Computed values

DFT-r2SCAN run on La₅Sn₃P (P6₃/mcm) finished: Im ε_inter at ħω = 0.5 eV = 25, Im ε_inter at ħω = 0.75 eV = 28, Im ε_inter at ħω = 1 eV = 27, Im ε_inter at ħω = 1.25 eV = 16, Im ε_inter at ħω = 1.5 eV = 13, Im ε_inter at ħω = 2 eV = 16
DFT-r2SCAN run on LaScCu₂Ge₂ (P3̄m1) finished: per-atom electron population of the occupied Cu(3d) states = 9.7, E_F-referenced center of mass of the occupied Cu 3d partial DOS = -3.51 eV, per-atom electron population of the occupied Ge(4s) states = 1.4, E_F-referenced center of mass of the occupied Ge 4s partial DOS = -8.91 eV, per-atom electron population of the occupied Ge(4p) states = 3.4, E_F-referenced center of mass of the occupied Ge 4p partial DOS = -2.75 eV
DFT-r2SCAN run on BiPtS (P2₁3) finished: unscreened free-carrier plasma energy ħω_p = 2.94 eV, ħω of the lowest plasmon = 18.59 eV, total solar absorptance of an opaque surface = 51 %, daylight transmittance of a 10 nm film = 27 %, average interband contribution to Im(ε) in the 800–2500 nm range = 25
DFT-r2SCAN run on Sc₂VInC (P4/mmm) finished: unscreened free-carrier plasma energy ħω_p = 2.15 eV, minimum principal-axis bare plasma energy ħω_p,min = 2.04 eV, ħω of the lowest plasmon = 14.51 eV, total solar absorptance of an opaque surface = 52 %, daylight transmittance of a 10 nm film = 24 %, width of the hyperbolic region = 0.00 eV
r2SCAN+U run on CuCoAlO₄ (P4₁22) finished: m* of holes parallel to the (001) plane = 14 m₀, m_h* (∥ c) = 2.1 m₀
DFT-r2SCAN run on Sc₄P₃ (I4̄3d) finished: average Bader charge of Sc = 1.51 e, average Bader charge of P = -2.01 e
DFT-r2SCAN run on Y₂ZrPd₅Al₂ (P4/mbm) finished: Im ε_inter at ħω = 0.5 eV = 94, Im ε_inter at ħω = 0.75 eV = 35, Im ε_inter at ħω = 1 eV = 27, Im ε_inter at ħω = 1.25 eV = 20, Im ε_inter at ħω = 1.5 eV = 13, Im ε_inter at ħω = 2 eV = 10
DFT-r2SCAN run on B₂AsP (P4̄m2) finished: average Bader charge of B = 0.40 e, average Bader charge of As = -0.23 e, average Bader charge of P = -0.56 e
r2SCAN+rVV10 run on SrCa₂CdBr₈ (P2/m) finished: nearest-neighbour Cd–Br distance = 2.76 angstrom, nearest-neighbour Ca–Br distance = 2.89 angstrom, nearest-neighbour Sr–Br distance = 3.01 angstrom
DFT-r2SCAN run on Y₂CoIr (Fm3̄m) finished: N_4d(E_F) of Y in states/(eV·Y atom) = 0.25, N_3d(E_F) of Co in states/(eV·Co atom) = 0.13, N_5d(E_F) of Ir in states/(eV·Ir atom) = 0.22
r2SCAN+rVV10 run on K₃Y₂PaTe₆ (C2/m) finished: nearest-neighbour Y–Te distance = 3.10 angstrom, nearest-neighbour Pa–Te distance = 3.15 angstrom, nearest-neighbour K–Te distance = 3.45 angstrom
DFT-r2SCAN run on Sc4InAl (P-6m2) finished: modulus of rigidity (G) = 45.7 GPa, E = 113 GPa, negative ratio of transverse to axial strain = 0.24, calculated density = 4.01 g/cc, inverse volume compressibility = 72.0 GPa, universal anisotropy = 0.26
r2SCAN+rVV10 run on Rb2Li2SeS (P4mm) finished: formation energy from the elements = -1.40 eV/atom
r2SCAN+U+rVV10 run on CsCuCl₃ (caesium copper trichloride) (C2/c) finished: per-atom electron population of the occupied Cs(5p) states = 6.0, Cs 5p-band center vs. VBM (occupied states) = -6.25 eV, per-atom electron population of the occupied Cu(3d) states = 9.3, Cu 3d-band center vs. VBM (occupied states) = -3.36 eV, per-atom electron population of the occupied Cl(3p) states = 5.6, Cl 3p-band center vs. VBM (occupied states) = -1.74 eV
DFT-HSE06 run on Rb₃NiPu₂O₉ (P3̄m1) finished: largest absolute integrated magnetization in any Pu atomic sphere = 2.36 μB, largest absolute integrated magnetization in any Ni atomic sphere = 1.68 μB, largest absolute integrated magnetization in any O atomic sphere = 0.32 μB
r2SCAN+U run on Rb₂CaEuBi₂ (P4̄m2) finished: average spin moment m_s per Eu site including the moments it induces = 6.97 μB